Computed values

[DFT-r2SCAN] In2Pd (space group Fm-3m): ΔH_f = -0.48 eV per atom
[DFT-r2SCAN] Ce2N2Te (space group I4/mmm): ΔH_f = -1.79 eV per atom
[r2SCAN+rVV10] Al3Pd2Th (space group P6/mmm): ΔH_f = -0.88 eV per atom
[r2SCAN+rVV10] AuMgSb (space group P4/nmm): ΔH_f = -0.28 eV per atom
[DFT-r2SCAN] Na2O (space group Fm-3m): ΔH_f = -1.36 eV per atom [measured: formation enthalpy -100 kcal/mol (298 K)]
[DFT-r2SCAN] BaCRu3 (space group Pm-3m): ΔH_f = 0.62 eV per atom
[DFT-r2SCAN] Ba2Cu7Se6 (space group Amm2): ΔH_f = -0.75 eV per atom
[DFT-r2SCAN] LaN7P2Si2 (space group Pmn21): ΔH_f = -1.19 eV per atom
[HSE06+D3] GaS (space group R3m): ΔH_f = -0.77 eV per atom [measured: GaS (P63/mmc): formation enthalpy -209.3 kJ/mol (298 K)]
[DFT-r2SCAN] Ca2AlNbO6 (space group P21/c): ΔH_f = -3.29 eV per atom
[r2SCAN+D4] AcIO (space group P4/nmm): ΔH_f = -3.09 eV per atom
[DFT-r2SCAN] Pr2Rh3Ge (space group R-3m): ΔH_f = -0.83 eV per atom